| Formula | Symmetry | Functional | Volume [Å³ per atom] |
|---|---|---|---|
| TiP2O6F2 | P-3m1 | SevenNet-l3i5+D3(BJ) (machine-learned potential) | 13.0 |